Relaxed structures from a DFT study of gaseous YCl2(NiPr2); name: dichloro(diisopropylamido)yttrium

They can include metastable forms and fragments. An ion may have rearranged or come apart. Learned potentials proposed many of the starting structures.

The neutral form of YCl2(NiPr2) (6 C, 2 Cl, 14 H, 1 N and 1 Y atoms, singlet), relaxed in ωB97X-D3(BJ):
24
pbc="F F F"
Y 1.66 1.532 0.467
Cl 1.167 3.911 -0.033
Cl 3.751 0.614 1.434
C 1.293 0.125 -2.034
C 0.093 -0.463 -1.276
C -1.215 -0.195 -2.022
N 0.143 0.139 0.039
C -0.812 -0.196 1.073
C -0.811 -1.679 1.449
C -0.428 0.68 2.276
H 1.391 -0.262 -3.058
H 2.249 -0.123 -1.527
H 1.184 1.226 -2.141
H 0.245 -1.561 -1.221
H -1.2 -0.64 -3.03
H -2.072 -0.627 -1.481
H -1.386 0.89 -2.116
H -1.843 0.087 0.776
H -1.523 -1.886 2.264
H 0.197 -1.989 1.772
H -1.098 -2.304 0.589
H -1.09 0.541 3.142
H -0.488 1.758 2.021
H 0.591 0.421 2.637

The cation of YCl2(NiPr2) (6 C, 2 Cl, 14 H, 1 N and 1 Y atoms, charge +1, doublet), relaxed in ωB97X-D3(BJ):
24
pbc="F F F"
Y 1.776 1.643 0.498
Cl 1.153 3.889 -0.105
Cl 3.775 0.676 1.432
C 1.304 0.151 -2.01
C 0.103 -0.47 -1.285
C -1.233 -0.227 -2
N 0.12 0.103 0.038
C -0.82 -0.195 1.089
C -0.874 -1.695 1.411
C -0.383 0.671 2.278
H 1.428 -0.234 -3.032
H 2.256 -0.092 -1.492
H 1.173 1.248 -2.121
H 0.255 -1.562 -1.18
H -1.176 -0.629 -3.022
H -2.063 -0.731 -1.484
H -1.453 0.851 -2.064
H -1.821 0.128 0.743
H -1.562 -1.861 2.252
H 0.121 -2.07 1.698
H -1.242 -2.276 0.554
H -1.04 0.556 3.151
H -0.425 1.751 2.026
H 0.629 0.377 2.627

The anion of YCl2(NiPr2) (6 C, 2 Cl, 14 H, 1 N and 1 Y atoms, charge -1, doublet), relaxed in ωB97X-D3(BJ):
24
pbc="F F F"
Y 0.368 2.116 -1.626
Cl -0.726 4.012 -0.348
Cl -0.729 1.565 -3.833
C -1.98 -0.684 -0.66
C -0.474 -0.893 -0.443
C 0.111 -1.782 -1.549
N 0.227 0.38 -0.382
C 0.861 0.727 0.882
C 2.015 -0.215 1.261
C -0.131 0.897 2.042
H -2.401 -0.064 0.147
H -2.152 -0.159 -1.615
H -2.527 -1.643 -0.692
H -0.352 -1.437 0.514
H -0.408 -2.755 -1.61
H 1.183 -1.964 -1.367
H 0.014 -1.278 -2.525
H 1.336 1.728 0.736
H 1.644 -1.239 1.439
H 2.525 0.121 2.18
H 2.751 -0.254 0.443
H -0.644 -0.054 2.264
H 0.379 1.226 2.964
H -0.89 1.649 1.777

The neutral form of YCl(NiPr2) (6 C, 1 Cl, 14 H, 1 N and 1 Y atoms, doublet), relaxed in ωB97X-D3(BJ):
23
pbc="F F F"
Y 0.439 1.881 1.677
Cl 1.567 4.012 1.182
C -0.728 0.094 -2.066
C 0.476 0.218 -1.126
C 1.32 1.437 -1.492
N 0.091 0.325 0.276
C -0.667 -0.788 0.833
C 0.067 -2.131 0.772
C -1.008 -0.441 2.288
H -0.401 0.059 -3.118
H -1.398 0.961 -1.94
H -1.312 -0.819 -1.873
H 1.113 -0.677 -1.274
H 2.206 1.521 -0.84
H 1.677 1.38 -2.531
H 0.735 2.368 -1.392
H -1.634 -0.907 0.304
H 0.258 -2.436 -0.268
H 1.039 -2.058 1.288
H -0.526 -2.929 1.247
H -1.607 -1.224 2.774
H -0.093 -0.335 2.912
H -1.614 0.488 2.366

The cation of YCl(NiPr2) (6 C, 1 Cl, 14 H, 1 N and 1 Y atoms, charge +1, singlet), relaxed in ωB97X-D3(BJ):
23
pbc="F F F"
Y 0.914 1.737 1.296
Cl -0.615 3.581 1.123
C -0.644 0.228 -2.081
C 0.601 0.138 -1.204
C 1.517 1.359 -1.403
N 0.308 0.133 0.222
C -0.626 -0.779 0.864
C -0.172 -2.234 0.808
C -0.741 -0.263 2.308
H -0.369 0.287 -3.145
H -1.24 1.118 -1.822
H -1.28 -0.661 -1.956
H 1.176 -0.766 -1.479
H 2.438 1.287 -0.778
H 1.889 1.459 -2.431
H 0.972 2.309 -1.205
H -1.627 -0.693 0.403
H -0.086 -2.576 -0.234
H 0.812 -2.356 1.29
H -0.895 -2.893 1.315
H -1.398 -0.878 2.938
H 0.249 -0.296 2.822
H -1.183 0.758 2.352

The anion of YCl(NiPr2) (6 C, 1 Cl, 14 H, 1 N and 1 Y atoms, charge -1, singlet), relaxed in ωB97X-D3(BJ):
23
pbc="F F F"
Y 2.874 -0.1 0.482
Cl 3.471 -2.318 1.515
C -0.243 1.326 -1.905
C 0.332 1.415 -0.483
C -0.605 2.196 0.452
N 0.746 0.119 0.059
C -0.344 -0.842 0.249
C -0.514 -1.214 1.729
C -0.131 -2.104 -0.6
H -1.175 0.736 -1.928
H -0.472 2.328 -2.307
H 0.485 0.838 -2.572
H 1.256 2.03 -0.568
H -1.561 1.666 0.598
H -0.835 3.195 0.044
H -0.13 2.32 1.438
H -1.299 -0.392 -0.08
H -0.695 -0.312 2.334
H 0.402 -1.697 2.11
H -1.355 -1.915 1.877
H -0.966 -2.819 -0.481
H -0.04 -1.84 -1.665
H 0.799 -2.617 -0.3
